wurtzite ZnO with Mg on 25% of the cation sites, with the dopants filling whole columns along c, stress-free, Zn36Mg12O48 cell
functional: PBEsol
remark: not checked against measurements
ε_⊥(0) relative to c at fixed strain: 8.39
c-axis static dielectric constant, strain-clamped: 9.34